Computed values

Calculations on the reaction O-H* + Ru(tmm)(CO)3 → O-Ru(CO)3(tmm·H)* (Ru(tmm)(CO)3 = tricarbonyl(trimethylenemethane)ruthenium) at a full inhibitor layer of (dimethylamino)dimethyl(3,3,3-trifluoropropyl)silane (bound by SiMe2(C2H4CF3)(NMe2) + H* → SiC5H10F3* + C2H7N; 2.1 per nm²) on amorphous SiO2 with 4.1 OH per nm² (1.45 nm² cell) with HSE06-D3(BJ)//r²SCAN+rVV10 (remark: not checked against measurements; from a constrained structure, not a true saddle; one patch of a glass that a learned potential made; the slab has a lower form) yield a ΔE‡ relative to the separated reactants of 1.06 eV, an activation energy from the adsorbed state of 1.62 eV and an inhibitor-induced shift in transition-state energy (inhibited minus uninhibited surface, each at its best site) of 0.94 eV.

With optB88-vdW//r²SCAN+rVV10, we obtain for the reaction Ru(acac)2(CO)2 → Ru(acac)2(CO)* + CO* (Ru(acac)2(CO)2 = bis(acetylacetonato)dicarbonylruthenium) at a full inhibitor layer of bis(dimethylamino)dimethylsilane (bound by SiMe2(NMe2)2 → SiC6H17N2* + ½ H2; 1.9 per nm²), less one molecule per cell, on clean Ru(0001) surface (1.57 nm² surface unit cell) (remark: not checked against measurements) a ΔE‡ relative to the separated reactants of -2.21 eV, an activation energy from the adsorbed state of 0.10 eV, an inhibitor-induced shift in transition-state energy (inhibited minus uninhibited surface, each at its best site) of 0.66 eV and a reaction energy with the products still adsorbed, referenced to the separated reactants of -2.70 eV.

With rev-vdW-DF2//r²SCAN+rVV10, we obtain for the reaction [C4H9S]* + InMe3 → Me* + [C4H9S]InMe2 (InMe3 = trimethylindium) at a full inhibitor layer of butanethiol (bound by BuSH + OH* → C4H9S* + H2O; 3.3 per nm²) on amorphous HfO2 with 6.7 OH per nm² (1.19 nm² cell) (remark: not checked against measurements; from a constrained structure, not a true saddle; one patch of a glass that a learned potential made; the products lie above the transition state) a ΔE‡ relative to the separated reactants of 0.11 eV.

Calculations on the reaction SiH3(NSi2H6) → SiH2(NSi2H6)* + H* at a full inhibitor layer of aniline (bound by aniline → C6H6N* + ½ H2; 2.7 per nm²) on clean W(110) surface (1.48 nm² surface unit cell) with rev-vdW-DF2//r²SCAN+rVV10 (remark: not checked against measurements; the inhibitors move aside, over an unknown barrier; the top may be a constrained point on the way into the layer) yield a ΔE‡ relative to the separated reactants of -0.29 eV and an inhibitor-induced shift in transition-state energy (inhibited minus uninhibited surface, each at its best site) of 5.70 eV.

Calculations on the reaction [C8H17O3P]H* + MoO2Cl2 → [C8H17O3P]MoOCl2(OH)* at a full inhibitor layer of octylphosphonic acid (bound by OctPO3H2 → PC8H18O3* + ½ H2; 5.0 per nm²) on clean TiN (100) facet (1.78 nm² surface unit cell) with rev-vdW-DF2//r²SCAN+rVV10 (remark: not checked against measurements; the top may be a constrained point on the way into the layer; the top may be too high) yield a ΔE‡ relative to the separated reactants of 0.26 eV.

Calculations on the reaction [C6H12BO2]* + HfCl4 → Cl* + [C6H12BO2]HfCl3* at a full inhibitor layer of pinacolborane (bound by HBpin → BC6H12O2* + ½ H2; 2.7 per nm²) on clean Cu(111) surface (1.48 nm² surface unit cell) with optB88-vdW//r²SCAN+rVV10 (remark: not checked against measurements; the top may be a constrained point on the way into the layer) yield a ΔE‡ relative to the separated reactants of 1.45 eV.